Computed values

With PBEsol+DMFT, we obtain for RhMnSe4 (rhodium manganese selenide) in C2/m a maximum dynamically screened moment of a d shell in the paramagnetic state of 3.099 Bohr magnetons and a maximum equal-time d-shell moment of 3.348 Bohr magnetons.
With DFT-LDA, we obtain for RbAg2PS4 in I-42m (remark: doubtful: it includes the strain energy of another functional's geometry) an E_form of -0.6 eV/atom.